Within r²SCAN, YBe₂C₂ [P-3m1, trigonal] is found to have a formation energy of -0.2 eV per atom. WOs2B6 [P63/mmc] was studied in PBE, where its formation energy equals -0.3 eV per atom.